Simulation summary

Formula & Case & Theory & Remark & Result \\
\hline
O-terminated TiN(111) (1 ML of O on the sites of the next N layer, with H on one third of the O atoms) & surface Ti atom (bonded to 3 O, and to O and 2 Cl of the adsorbate; 1.1 Å above the adsorbate-free surface's top heavy atom) beside intact adsorbed MoOCl4, coverage = 1.08/nm2 & r²SCAN on r²SCAN+rVV10 geometries & an idealized termination; a bond of the surface opens; may include a change of magnetic state & Bader charge of Ti (with the core hole, counting its charge) 1.61 e; local spin moment of Ti (with the core hole) 1.85 μB \\
TiSi$_{2}$(001) (Strukturbericht C54, clean surface) & surface Ti atom (bonded to H and 8 Si, and to C and Zn of the adsorbate; 0.1 Å above the adsorbate-free surface's top heavy atom; one of 2 alike) beside intact adsorbed ZnEt2, coverage = 0.64/nm2 & r²SCAN on r²SCAN+rVV10 geometries & the thin slab distorts; the surface is metastable, as it has a lower form & Bader charge of Ti (ground state) 1.32 e; Bader charge of Ti (with the core hole, counting its charge) 0.92 e \\
anatase titania & nitrogen–nitrogen defect pair (N$_{\mathrm{O}}$–N$_{\mathrm{O}}$), q = +2 & DFT (r2SCAN) & - & Bader charge of Ti (mean over 2 atoms 2.0 Å from the defect's centre) 2.20 e; Bader charge of O (mean over 4 atoms 2.7 Å from the defect's centre) -1.17 e; Bader charge of O (mean over 2 atoms 3.0 Å from the defect's centre) -1.17 e; Bader charge of Ti (mean over 2 atoms 3.3 Å from the defect's centre) 2.28 e; Bader charge of O (mean over 2 atoms 3.5 Å from the defect's centre) -1.16 e; Bader charge of O (mean over 4 atoms 3.7 Å from the defect's centre) -1.17 e \\
TiN(001)/a-HfO$_{2}$/TiN(001) MIM structure & Ti atom (bonded to 4 N at 1.98 to 2.13 Å; 3.5 Å from the defect's centre; in the electrode's outer plane) at Al on N's site (2.6 Å into the amorphous HfO2 from the electrode's outer plane) in a stack & DFT (r2SCAN) & one small model of the interface; the stack has a lower, rebuilt form; includes a wider rearrangement of the stack; atoms move off their sites & Bader charge of Ti (ground state) 1.29 e \\